GGA-PBEsol run on Pt2SnU2 (space group P4/mbm), under +4.5% shear between [100] and [001] finished: average DOS within approximately ±0.2 eV of the Fermi level = 2.681 states/eV per atom, spin polarisation of the electronic states near the Fermi level = 74.82 %, largest local spin magnetic moment μ_spin = 1.617 Bohr magnetons, strain energy per atom = 5.192 meV per atom, τ_shear = 1.781 GPa
HSE run on AlCu2Ti (space group P4/mmm) finished: formation energy = -0.21 eV/atom
evGW0@r2SCAN run on N3PSi2 (space group P21) finished: lowest photon energy hν with α ≥ 10 μm⁻¹ = 3.872 eV, reflectance (589 nm) = 20.13 %, refractive index n (λ = 589 nm) = 2.628, optical constant k at λ = 589 nm = 0.000, refractive index n (λ = 193 nm) = 3.019, optical constant k at λ = 193 nm = 1.328
GGA-PBEsol run on Au4Ni3 (space group Cm) finished: average distance from the Au site to its 12 nearest neighbors = 2.747 Å
MS2 run on ordered Hg0.375Cd0.625S0.875Se0.125 (space group P3m1) (remark: doubtful: it includes the strain energy of another functional's geometry) finished: formation energy = -0.46 eV/atom
SOGGA run on Hg5S2Te4Zn (space group P3m1), +2% [1-100] uniaxial strain finished: strain energy per atom = 1.381 meV per atom, axial stress under uniaxial loading (tensile positive) = 0.819 GPa
HSE run on Li3PSe4 (space group Pmn21), under biaxial strain of -1.6% in the (010) plane (remark: doubtful) finished: mh* (harmonic average over directions) = 1.204 m₀
rev-vdW-DF2 run on CN2OSe2 (space group P212121) finished: effective mass of electrons = 1.33 m₀
PBEsol+DMFT run on Co3Ni (space group P-6m2), under biaxial strain of +1% in the (0001) plane, other dimensions fixed finished: largest long-lived d-shell local moment in the paramagnetic state = 0.809 Bohr magnetons, max. d-shell μ_inst = 1.628 Bohr magnetons, mass enhancement factor = 2.187
GGA-PBEsol run on Pt5V3 (space group P2/m), in the unit cell of Mn3Pt5 finished: average DOS within approximately ±0.4 eV of the Fermi level = 1.167 states/eV per atom
TM run on ordered CdSn0.5Ge0.5As2 (space group Fmm2) finished: average DOS within approximately ±0.4 eV of the Fermi level = 0.157 states/eV per atom
DD-RSH-CAM run on BiH56I9N4Si24 (space group P-1) finished: calculated band gap Eg = 4.08 eV